First-principles data

(110)-oriented θ-CuAl2 surface ending in a layer of Al and bearing a single Cl adatom in each cell, cut with its top layer 1.35 Å above the next (Al) layer, termination variant 1, 163 Å² surface cell | DFT (r2SCAN) | mean Al–Cl bond distance across the interface between added atoms and substrate 2.35 angstrom
CsCl-type RhAl(110) with 4.0 Cl atoms per nm², deposited at random and annealed, mean of 2 samples, 100 Å² surface cell | DFT (r2SCAN) | mean Al–Cl bond distance across the interface between added atoms and substrate 2.30 angstrom | mean Rh–Cl bond distance across the interface between added atoms and substrate 2.63 angstrom
Cl-adsorbed fcc Al(100), 1 Cl atom per simulation cell, 128 Å² surface cell | DFT (r2SCAN) | mean Al–Cl bond distance across the interface between added atoms and substrate 2.17 angstrom